{"compound": "luzonite Ga3AlAs4", "space_group": "P-43m", "system": "interstitial Na, an ordered alloy", "method": "DD-RSH-CAM + a hydrogenic model with r2SCAN's band mass", "remark": "a lower state may be missing; this method missed its lab check", "transition level above valence band (+1/0) [eV]": 1.89, "transition level below conduction band (+1/0) [eV]": 0.00}
{"compound": "Si_Ge in free-standing puckered monolayer GeSe", "method": "DFT-HSE06", "remark": "one charge is never the lowest in HSE06 (negative U); an unsure charge correction; a charge is only barely stable; such values missed their lab check", "transition level above valence band (-1/-2) [eV]": 1.60, "transition level below conduction band (-1/-2) [eV]": 0.31, "transition level relative to the vacuum level (-1/-2) [eV]": -3.52}
{"compound": "indium gallium zinc oxide", "space_group": "R3m, no. 160", "system": "Au interstitial", "method": "DD-RSH-CAM + a hydrogenic model with r2SCAN's band mass", "remark": "a lower state may be missing; spin-orbit coupling matters here, and is left out; less sure for a partly filled d or f shell; the host's gap may be too wide; this method missed its lab check", "transition level above valence band (+1/0) [eV]": 4.46, "transition level below conduction band (+1/0) [eV]": 0.03}
{"compound": "aluminum arsenide", "system": "substitutional Mo impurity at the Al site", "method": "DD-RSH-CAM", "remark": "less sure for a partly filled d or f shell", "transition level above valence band (+1/0) [eV]": 1.15, "transition level below conduction band (+1/0) [eV]": 1.08}
{"compound": "cadmoselite (cadmium selenide)", "system": "substitutional Bi impurity at the Cd site", "method": "DD-RSH-CAM + a hydrogenic model with r2SCAN's band mass", "remark": "spin-orbit coupling matters here, and is left out", "transition level above valence band (+1/0) [eV]": 2.09, "transition level below conduction band (+1/0) [eV]": 0.02}
{"compound": "monoclinic HfO2", "space_group": "P21/c", "system": "La on Hf's site next to interstitial Cu, net spin 0 μB at charge 0 and 1 μB at charge -1, in a metastable form at charge 0", "method": "DFT-r2SCAN", "remark": "one charge is never the lowest (negative U); this method missed its lab check", "transition level above valence band (0/-1) [eV]": 4.32, "transition level below conduction band (0/-1) [eV]": 0.26}
{"compound": "beta-silicon nitride", "space_group": "P6_3/m, no. 176", "system": "substitutional Ge impurity at the Si site adjacent to a substitutional Ge impurity at the Si site, overall spin moment 1 μB when the defect charge is -1, 0 μB when it is -2, metastable arrangement when it is -1", "method": "HISS", "remark": "it has rearranged away from the named sites; one charge is never the lowest (negative U); this method missed its lab check", "transition level above valence band (-1/-2) [eV]": 3.85, "transition level below conduction band (-1/-2) [eV]": 2.78}
{"compound": "zinc telluride", "system": "substitutional K impurity at the Zn site", "method": "DD-RSH-CAM", "remark": "not converged with the cell's size; spin-orbit coupling matters here, and is left out; a charge may not be stable; this method missed its lab check", "transition level above valence band (+1/0) [eV]": 0.56, "transition level below conduction band (+1/0) [eV]": 2.25}
{"compound": "(CH)_Se in free-standing monolayer GaSe", "method": "DFT-HSE06", "remark": "such values missed their lab check", "transition level above valence band (+1/0) [eV]": 0.38, "transition level below conduction band (+1/0) [eV]": 2.46, "transition level relative to the vacuum level (+1/0) [eV]": -5.93, "transition level above valence band (0/-1) [eV]": 0.71, "transition level below conduction band (0/-1) [eV]": 2.14, "transition level relative to the vacuum level (0/-1) [eV]": -5.60}
{"compound": "MgZnO2", "space_group": "Pmc2_1, no. 26", "system": "substitutional Ga impurity at the Zn site, alloy with an ordered atomic arrangement", "method": "r2SCAN with HSE06 band edges + a hydrogenic model with r2SCAN's band mass", "remark": "the host's gap may be too narrow; this method missed its lab check", "transition level above valence band (+1/0) [eV]": 3.78, "transition level below conduction band (+1/0) [eV]": 0.08}
{"compound": "gallium arsenide", "system": "Ti interstitial, N↑ − N↓ equivalent to 2 μB at q = +2 and 3 μB at q = +1", "method": "DFT-HSE06", "transition level above valence band (+2/+1) [eV]": 0.59, "transition level below conduction band (+2/+1) [eV]": 0.76}
{"compound": "beta-gallium oxide", "space_group": "C2/m, no. 12", "system": "substitutional Hf impurity at the Ga site adjacent to a vacant Ga site, first Ga site 4-coordinate by O, mean 1.84 Å, second Ga site 4-coordinate by O, mean 1.84 Å, spin-only moments 2 μB (charge 0) and 1 μB (charge -1)", "method": "DFT-r2SCAN", "remark": "it has rearranged away from the named sites; one charge is never the lowest (negative U); this method missed its lab check", "transition level above valence band (0/-1) [eV]": 1.03, "transition level below conduction band (0/-1) [eV]": 1.99}
{"compound": "LiNbO3-type lithium tantalate", "system": "substitutional Au impurity at the Li site", "method": "DFT-HSE06", "remark": "spin-orbit coupling matters here, and is left out; less sure for a partly filled d or f shell; the host's gap is unsure", "transition level above valence band (+4/+2) [eV]": 1.82, "transition level below conduction band (+4/+2) [eV]": 3.61, "transition level above valence band (+2/0) [eV]": 2.23, "transition level below conduction band (+2/0) [eV]": 3.19}
{"compound": "alpha-quartz SiO2", "space_group": "P3221", "system": "N on O's site next to interstitial H, net spin 1 μB at charge +1 and 0 μB at charge 0", "method": "DFT-r2SCAN", "remark": "this method missed its lab check", "transition level above valence band (+1/0) [eV]": 0.47, "transition level below conduction band (+1/0) [eV]": 6.14}
{"compound": "InAl3As4", "space_group": "P-43m, no. 215", "system": "substitutional Rh impurity at the In site, alloy with an ordered atomic arrangement", "method": "r2SCAN with HSE06 band edges", "remark": "less sure for a partly filled d or f shell", "transition level above valence band (+1/0) [eV]": 0.73, "transition level below conduction band (+1/0) [eV]": 1.42, "transition level above valence band (0/-1) [eV]": 1.04, "transition level below conduction band (0/-1) [eV]": 1.11}
{"compound": "Zn atom added to borophosphosilicate glass (3 B : 2 P : 14 Si)", "system": "averaged over the lowest-energy site in each cell", "method": "DFT-r2SCAN", "remark": "not checked against measurements; the glass is a bond-switching model", "transition level above valence band (+2/+1) [eV]": 2.47, "transition level above valence band (+1/0) [eV]": 2.70}